| formula | symmetry | system | theory | ΔE_sub [eV] |
|---|---|---|---|---|
| monoclinic AlGa4P2Sb3 | Cm | Se-on-P substitution (next to 1 Al and 3 Ga), 1 in 6 | MACE-MPA-0 (machine-learned potential) | -0.42 |